Computed values

- Si₄O₅N₂/Si(001) interface, Si atom (bonded to 4 Si at 2.33 to 2.47 Å; 4.1 Å from the defect's centre; 5.2 Å into the Si from the interface) at interstitial H (charge -1; 7.4 Å into the Si from the interface) in a stack: HSE06 ΔSCF (remark: atoms' shifts narrowly missed their lab check; one small model of the interface; the frozen core made Si's shifts 12% too large in test molecules) silicon 2p core-electron binding energy relative to its average inside the Si with the defect absent -0.87 eV